Computed values

At the r²SCAN level, Pt4CuZn5 in P4/mmm shows an elastic constant (C11) of 283 GPa, an elastic constant (C12) of 112 GPa, an elastic constant (C13) of 162 GPa, an elastic constant (C33) of 192 GPa, an elastic constant (C44) of 88.3 GPa and an elastic constant (C66) of 66.4 GPa.
According to r²SCAN+rVV10, Ag2WS4 in I-42m has a mean Bader charge (Ag) of 0.43 e, a mean Bader charge (W) of 1.73 e and a mean Bader charge (S) of -0.65 e.
According to r²SCAN+SOC, Fe2Pd7Cu2 in C2/m has a magnetic anisotropy constant of 0.21 MJ/m³, a magnetic anisotropy energy of 0.10 meV per magnetic atom, a magnetic anisotropy field of 0.83 T, a magnetic hardness parameter of 0.81, a bound on the energy product of 78 kJ/m³ and a spin magnetisation of 0.63 T.
At the r²SCAN+rVV10 shifted to the HSE06 gap level, NaUSb2S6 in R3 shows a refractive index at long wavelengths of 2.81, an electronic permittivity of 7.88, a refractive index at 589 nm of 3.35, a birefringence at long wavelengths of 0.049, a birefringence at 589 nm of 0.193 and an onset of direct absorption at 1 per μm of 2.12 eV.